DFT results

CsLaZnSe$_{3}$ (Cmcm)
functional: r²SCAN+rVV10
barycentre of the filled part of the Zn 3d band referenced to the valence band edge E$_{v}$: -6.15 eV
Se 4p electron count per atom (filled states): 4.9
barycentre of the filled part of the Se 4p band referenced to the valence band edge E$_{v}$: -1.36 eV

AsTeSe$_{2}$ (P1)
functional: r²SCAN+rVV10
barycentre of the filled part of the Te 5p band referenced to the valence band edge E$_{v}$: -2.74 eV
Se 4p electron count per atom (filled states): 4.3
barycentre of the filled part of the Se 4p band referenced to the valence band edge E$_{v}$: -3.00 eV

RbLiSb$_{2}$Cl$_{8}$ (P-1)
functional: r²SCAN+rVV10
barycentre of the filled part of the Cl 3p band referenced to the valence band edge E$_{v}$: -1.92 eV

Rb$_{3}$Sc$_{3}$TiSe$_{8}$ (R-3m)
functional: r²SCAN+rVV10
barycentre of the filled part of the Se 4p band referenced to the valence band edge E$_{v}$: -2.20 eV